Calculated properties

Compound, Symmetry, System, Method, Remark, Result
ZrO2 in space group Pca2₁ (No. 29), -, "(011) thin film, 0% biaxial misfit strain, collective polarization reversal with the roles of the polar and spacer layers interchanged", r²SCAN+rVV10, this method missed its lab check; real films switch at far lower fields, intrinsic coercive field from the path's steepest slope (forward) 10.4 MV/cm; intrinsic coercive field from the path's steepest slope (backward) 10.4 MV/cm
GaAs, F-43m, "ordered substitutional alloy with Al occupying 1/8 of the Ga sites, charge-neutral Ga7AlAs8 cell with F-43m symmetry, sheared on the (111) plane in the [11-2] direction, remaining stresses relaxed to zero", r2SCAN, -, true shear stress (at 21% shear strain) 5.45 GPa; true shear stress (at 24.5% shear strain) 5.89 GPa; true shear stress (at 28% shear strain) 6.17 GPa; true shear stress (at 31.5% shear strain) 6.34 GPa; true shear stress (at 35% shear strain) 6.34 GPa; true shear stress (at 38.5% shear strain) 6.34 GPa
amorphous oxide with a metal composition of In:Ga:Zn = 4:1:1, -, "O atom (bonded to 1 In, 1 Ga and 1 Zn; 2.75 Å from the defect) at an O vacancy holding one H (charge -1; as H on metal; the missing O was bonded to 2 In, 1 Ga and 1 Zn; nearest metals Zn at 2.0 Å, In at 2.2 Å, In at 2.3 Å, Ga at 2.5 Å and Ga at 3.3 Å)", r2SCAN, "not checked against measurements; a learned potential made the glass; it may ionize in a larger cell; metals trap two of the electrons, and in HSE06 such forms are almost never as stable as charge +1; without the cell's charged background, about 0.2 eV higher per unit of positive charge; with the core hole its sign may differ", initial-state O 1s binding-energy shift (relative to its element's mean in the defect-free film) 0.08 eV; initial-state O 1s binding-energy shift (relative to the same atom without the defect) 0.22 eV
Ta, Im-3m, "Ti on Ta's site at the ⟨100⟩ edge dislocation, Burgers vector ⟨100⟩, line along ⟨011⟩, glide plane (011), one defect per 9.3 Å of line", PBEsol, -, distance from Ti to its nearest atom (at the core) 2.63 Å; Löwdin charge of Ti (at the core) 0.24 e; distance of its best site from the core's centre 1.3 Å; excess Voronoi volume of its best site in the clean core -9.6 %
tetragonal SrTiO3, I4/mcm, "Mo on Ti's site, net spin 2 μB at charge 0 and 3 μB at charge -1", HISS, depends on the cell's size; may include a distortion of the host itself, mass-weighted displacement ΔQ between the charge states (0/-1) 1.89 amu^½ Å; largest displacement of an atom between the charge states (0/-1) 0.11 Å
gaseous La(OAc)3, -, name: tris(acetato)lanthanum, binary-encounter-Bethe (BEB) theory on Hartree-Fock orbitals with an ωB97M-V threshold, not checked against measurements, "electron-impact ionization rate coefficient (Maxwellian electrons, kT = 2 eV) 3.6e-16 m³/s; electron-impact ionization rate coefficient (Maxwellian electrons, kT = 3 eV) 3.3e-15 m³/s; electron-impact ionization rate coefficient (Maxwellian electrons, kT = 5 eV) 2.4e-14 m³/s; electron-impact ionization rate coefficient (Maxwellian electrons, kT = 10 eV) 1.4e-13 m³/s"
a free-standing (111) film of 6 cation layers cut from polar orthorhombic (Pca21) ZrO2, -, "polar axis c, with 1 × (OH⁻ added on the positive face and H⁺ added on the negative face), doped with 2 Y for Zr and 1 O vacancy per 46 Å² cell, dopants in the outermost cation layer at the polarization's negative face", r²SCAN on r²SCAN+rVV10 geometries, not checked against measurements; includes a lasting rearrangement of the host; sensitive to the arrangement of H, change on doping in the vacuum-level step (polarization's positive face minus polarization's negative face) 0.71 eV
interstitial H in amorphous In-La oxide (In:La = 5:1), -, mean over sites, HSE06 (relaxed in HSE06), a learned potential made the glass; not checked against measurements, "lowest single-hop barrier (charge +1, the proton moves to another O) 0.65 eV; lowest single-hop barrier (charge -1, H moves among the metals) 0.56 eV"
"hydroxylated α-cristobalite SiO2(101) (single silanols, 4.9 OH/nm²)", -, "band of the O-H stretch of weakly hydrogen-bonded OH bonded to Si (the lower in wavenumber of 2 such; one mode per cell) at the reacting site before the step O-H* + Hf(MeCp)2Me(OMe) → O-Hf(MeCp)2(OMe)* + CH4, cell area 1.6 nm²", PBEsol, such values missed their lab check in r2SCAN+rVV10, harmonic wavenumber 3493 cm-1
Mg-for-Al and O-for-N co-substitution pair at the (10-10) 180° domain wall of wurtzite-structure AlN, -, "IDB* (zigzag) domain wall, defect charge 0, positions (0.333, 0.667, 0) and (-0.333, 0.333, 0) in units of the non-polar parent lattice vectors, 185 Å² of wall per defect", HSE06 on r²SCAN+rVV10 geometries, not checked against measurements, binding energy to the wall (positive if they attract) 0.221 eV; size of its energy difference between the two domains 0.000 eV
zinc-blende InP, -, "(Se_{P} + V_{In}) complex, charge -2, atom: P with 3 In at 2.52 to 2.53 Å, 2.2 Å from the defect", r²SCAN ΔSCF, "such values missed their lab check, which had only other elements; one k-point can split like atoms by about 0.3 eV", core-level P 2p binding-energy shift (relative to the perfect crystal) -1.03 eV; initial-state part of the P 2p shift (relative to the perfect crystal) -0.99 eV; final-state (screening) part of the P 2p shift (relative to the perfect crystal) -0.04 eV
SiH4* → SiH3* + H* on Mo(110) precovered with 6.2 I/nm², -, surface cell area 1.12 nm², RPBE//rev-vdW-DF2, "the layer rearranges into a higher form than its reference, and a lower one may exist; it may split as it lands; the saddle is mainly another motion than the bond's breaking; the reactant is unbound in this method, so this means little", activation barrier from the adsorbed reactant 0.26 eV
amorphous oxide with a metal composition of In:Ga:Zn = 2:1:3, -, "In atom (bonded to 6 O at 2.09 to 2.52 Å), non-defective cell, melt-quench realization 3", LAK on r²SCAN geometries, "such values missed their lab check, which had only other elements; a learned potential made the glass", quadrupole coupling C_Q of ¹¹⁵In 210 MHz
amorphous HfO2 on amorphous InGaZnO4, -, O atom (bonded to 2 Hf at 1.98 Å with an angle of 169°; 1.0 Å from the defect's centre; 2.4 Å into the amorphous HfO2 from the interface) at an O vacancy (charge 0; 1.9 Å into the amorphous HfO2 from the interface) in a stack, r²SCAN ΔSCF on HSE06 geometries, atoms' shifts narrowly missed their lab check; one small model of the interface; includes a wider rearrangement of the stack; atoms move off their sites; the carrier is trapped on other atoms nearby, core-level O 1s binding-energy shift (relative to the same atom without the defect) -0.20 eV
amorphous In-Zn oxide (In:Zn = 1:1), -, "In atom (with a share of the trapped electrons; neighbours O at 2.08, 2.18 and 2.22 Å; nearest metal Zn at 2.97 Å; 5.04 Å from the defect) at an O vacancy holding one H (charge -1; as H on metal; the missing O was bonded to 1 In and 2 Zn; nearest metals Zn at 1.7 Å, Zn at 1.9 Å, In at 2.1 Å, Zn at 3.3 Å and Zn at 3.5 Å)", r²SCAN ΔSCF, "not checked against measurements; a learned potential made the glass; it may ionize in a larger cell; metals trap two of the electrons, and in HSE06 such forms are almost never as stable as charge +1; without the cell's charged background, about 0.2 eV higher per unit of positive charge", core-level In 3d binding-energy shift (relative to its element's mean in the defect-free film) -0.86 eV
dissociation of adsorbed CH3OH into adsorbed CH3O and H on C2H5-precovered Ru(10-15) (5.9 C2H5 per nm²), -, surface cell area 1.35 nm², RPBE//rev-vdW-DF2, "the layer has a lower arrangement that the search missed; the search may have missed a lower arrangement of the layer; the reactant is unbound in this method, so this means little", activation barrier from the adsorbed reactant 0.83 eV
amorphous In-Ga-Zn oxide (In:Ga:Zn = 1:2:1), -, "O atom (bonded to 1 In, 1 Ga and 1 Zn at 1.82 to 2.12 Å), defect-free, quenched sample 7", r²SCAN with semicore states, such values missed their lab check; a learned potential made the glass, quadrupole coupling C_Q of ¹⁷O 4.54 MHz
Mg3CdTe4, P-43m, "Li_{Cd}, atomically ordered alloy, growth limit most favourable to defect formation, lithium and cadmium chemical potentials of -1.72 and -0.94 eV, respectively, measured from the elements", r²SCAN+rVV10 with HSE06 band edges + a polaron self-interaction correction, not checked against measurements, formation energy with Fermi level at valence band top (charge 0) 1.07 eV
"SiBrCl* dissociation into SiCl* + Br* on ScSi(010) (Sc/Si termination, c < a < b setting)", -, -, optB88-vdW//rev-vdW-DF2, the same calculation in rev-vdW-DF2 missed its lab check; the saddle is mainly another motion than the bond's breaking, activation barrier from the adsorbed reactant 0.00 eV
"(111) crystal plane of beta-phase PbF2, as a surface", -, "ligand transfer F* + SiHCl(CH3)2 → Cl* + SiHF(CH3)2, which hands Cl to a top Pb atom (originally bonded to 7 F), 1.35 nm² surface cell", transition-state theory on RPBE//r²SCAN+rVV10, r2SCAN+rVV10 missed its lab check on barriers, "log10 of the rate of crossing the barrier in s⁻¹ (from the gas at 1 Torr, per free site, 150 °C) -10.7; log10 of the rate of crossing the barrier in s⁻¹ (from the gas at 1 Torr, per free site, 250 °C) -8.6; log10 of the rate of crossing the barrier in s⁻¹ (from the gas at 1 Torr, per free site, 350 °C) -7.2"
gaseous GaMe3(OMe2), -, name: (dimethyl ether)trimethylgallium, CCSD(T)//ωB97X-D3(BJ), not checked against measurements, vertical ionization energy 8.97 eV; adiabatic ionization energy 7.84 eV
the aqueous cleavage of the Cd-Te bond of Cd(OH)(H2O)2-TeH (a cluster model of CdTe) by H3PO4, -, "3 further explicit waters, etchant at 1 mol/L, a path on which the metal first binds the new group", LC-ωPBE-D3(BJ)/SMD//B3LYP-D4, "this method missed its lab check; the change with temperature is unreliable; the metal has fewer neighbors than in many solids, so may react far more easily than its film; the metal may hold too few waters; ωB97M-V's barriers on metals are below measured ones", "log10 of the Eyring rate per bond in s⁻¹ (80 °C, 1 mol/L of etchant) 4.8; log10 of the Eyring rate per bond in s⁻¹ (160 °C, 1 mol/L of etchant) 6.7"
gas-phase oxidative addition Ru(cod)(CO)2 + SiH2Cl2 → Ru(SiH2Cl)(cod)Cl(CO)2, -, "cod: 1,5-cyclooctadiene", transition-state theory with Eckart tunneling on PBE0-D3(BJ)//ωB97X-D3(BJ), "the same calculation in ωB97M-V missed its lab check on rates; overstated, as the saddle lies below the reactants; may be far slower at low pressure", "log10 of the rate constant in cm³ molecule⁻¹ s⁻¹ (100 °C, high-pressure limit) -15.4; log10 of the rate constant in cm³ molecule⁻¹ s⁻¹ (200 °C, high-pressure limit) -15.6; log10 of the rate constant in cm³ molecule⁻¹ s⁻¹ (300 °C, high-pressure limit) -15.7; log10 of the rate constant in cm³ molecule⁻¹ s⁻¹ (400 °C, high-pressure limit) -15.8"
missing Si atom near the interface of pseudomorphic Si on Si0.75Ge0.25(001), -, "2.0 Å from interface 1 into the Si, bonded to 4 Si atoms", HSE06, one site in one model; a nearby site is lower; a lower state of another sort isn't counted; this method missed its lab check; includes rebonding, vertical level above valence band of Si0.75Ge0.25 (charge -1 to -2) 1.04 eV; relaxation energy after the vertical transition (charge -1 to -2) 0.28 eV; vertical level above valence band of Si0.75Ge0.25 (charge -2 to -1) 0.51 eV; relaxation energy after the vertical transition (charge -2 to -1) 0.26 eV; mass-weighted displacement ΔQ between the charge states (-1/-2) 7.0 amu^½ Å